Computed values

## ordered Na0.5Li0.5BF4 (C2/m, monoclinic)
r²SCAN0 results
calculated bandgap: 12.02 eV

## RbCoAlAs2 (P42/mmc, tetragonal)
r²SCAN+rVV10 results
cell volume per atom: 23.1 A^3/atom

## In2ZrBr6 (I4/m, tetragonal)
r²SCAN+rVV10 results
net magnetization: 0.00 μ_B/atom

## AgCuF6 (R-3, rhombohedral)
r²SCAN+rVV10 results
largest atomic magnetic moment: 1.08 Bohr magnetons
spontaneous magnetization: 0.00 T

## tetragonal yttrium oxychloride
GGA-PBE results
volumetric mass density: 4.51 g/cm3
E_hull (compound itself excluded from the hull): 48 meV atom⁻¹
E_coh: 6.00 eV/atom

## MnFeSiO4 (Pnma)
r²SCAN+U results
cell volume per atom: 11.4 A^3/atom

## Li5NiSb2 (P-6m2, hexagonal)
r²SCAN results
E_f: -0.55 eV/atom

## B1 rubidium chloride
r²SCAN+rVV10 results
calculated bandgap: 5.53 eV
experiment: band gap 8.2 eV (rocksalt, 80 K, direct, Γ15(3/2)-Γ1 interband threshold, optical absorption)

## palladium diphosphide (PdP2) (C2/c, monoclinic)
HSE results
calculated bandgap: 1.00 eV
experiment: band gap 0.65 eV

## NdIrAl4Si2 (P4/mmm, tetragonal)
GGA-PBE results
E_f: -0.60 eV/atom

## K2AgBSe4 (P-1, triclinic)
r²SCAN+rVV10 results
volumetric mass density: 4.10 g/cm3
E_hull (compound itself excluded from the hull): 57 meV atom⁻¹
E_coh: 3.43 eV/atom

## LiYZrO4 (Cmc21, orthorhombic)
r²SCAN results
cell volume per atom: 11.8 A^3/atom

## potassium tetrafluorocuprate(II) (K2CuF4) (Cmce, orthorhombic)
GGA-PBEsol results
largest transfer integral within the frontier d-band manifold: 0.071 eV
energy spread of the frontier d-orbital levels: 0.00 eV
frontier d bandwidth Wd: 0.49 eV
number of dimensions spanned by the strong hopping paths: 1

## Ba3MoO6 (I4/m, tetragonal)
r²SCAN results
volumetric mass density: 5.97 g/cm3
E_hull (compound itself excluded from the hull): 38 meV atom⁻¹
E_coh: 5.65 eV/atom

## YCo4Al (Cmmm, orthorhombic)
r²SCAN results
cell volume per atom: 14.6 A^3/atom

## ScCrO2(OH)2 (Fdd2, orthorhombic)
r²SCAN results
volumetric mass density: 3.96 g/cm3
E_hull (compound itself excluded from the hull): 41 meV atom⁻¹
E_coh: 5.28 eV/atom

## MnSnS2 (P4/nmm, tetragonal)
r²SCAN results
volumetric mass density: 3.57 g/cm3
E_hull (compound itself excluded from the hull): 94 meV atom⁻¹
E_coh: 3.81 eV/atom

## Li3AuC4 (C2/m, monoclinic)
r²SCAN results
E_f: 0.10 eV/atom

## FeCrO3 (R3c)
r²SCAN+U results
net magnetization: 0.00 μ_B/atom

## Dy2SiTe (R-3m, rhombohedral)
GGA-PBEsol results
remark: 4f moments left out
net magnetization: 0.00 μ_B/atom

## Ir2NiSi (I4/mcm)
r²SCAN results
volumetric mass density: 15.12 g/cm3
E_hull (compound itself excluded from the hull): -5 meV atom⁻¹
E_coh: 6.33 eV/atom
DOS(EF): 0.43 per eV per atom

## beryllium fluoride (BeF2) (P-4m2, tetragonal)
GGA-PBE results
E_f: -3.24 eV/atom
experiment: BeF2 (phase not stated): formation enthalpy -1000 kJ/mol, or -3.5 eV/atom (298 K)

## Co3RhS8 (R-3, rhombohedral)
r²SCAN results
volumetric mass density: 5.09 g/cm3
E_hull (compound itself excluded from the hull): -9 meV atom⁻¹
E_coh: 4.10 eV/atom
DOS(EF): 0.24 per eV per atom

## ordered Cs0.5Rb1.5O (R-3m, rhombohedral)
r²SCAN results
volumetric mass density: 3.50 g/cm3
E_hull (compound itself excluded from the hull): 40 meV atom⁻¹
E_coh: 2.47 eV/atom